* AlN with 16.7% cation-site B doping in the layered-hexagonal (h-BN-type) phase, layers held planar, pinned to the wurtzite polymorph's (0001) surface mesh, biaxial in-plane strain of +3%, cation disorder from a single Al40B8N48 SQS: HSE06 on r2SCAN+rVV10 geometries (remark: not checked against measurements) highest filled level relative to the wurtzite film's (aligned at the anions) 0.09 eV, lowest empty level relative to the wurtzite film's (aligned at the anions) 0.07 eV